{"formula": "Sc-Nb-Rh compound ScNb2Rh9", "sg": "#123", "case": "neutral antisite niobium on the rhodium sublattice (site 4 of 4), 48-atom cell, from the pure elements", "xc": "DFT-PBEsol", "formation energy [eV]": 0.50}
{"formula": "aluminum zirconium titanium oxide Al4ZrTiO10", "sg": "#38", "xc": "DFT-HSE06", "lattice constant a [Å]": 9.982, "lattice constant b [Å]": 3.603, "lattice constant c [Å]": 9.432}
{"formula": "CrB-type MnB", "case": "lutetium dopant on a manganese site, 8.33% Lu", "xc": "PBEsol+DMFT", "largest lasting moment of a d shell in the paramagnet [μB]": 1.570, "largest instantaneous moment of a d shell [μB]": 2.419}
{"formula": "Pb3Cd5S6Te2", "sg": "#8", "case": "selenium dopant on a sulfur site (site 2 of 6), 1 in 12", "xc": "MACE-MPA-0 (machine-learned potential)", "substitution energy [eV]": 0.04}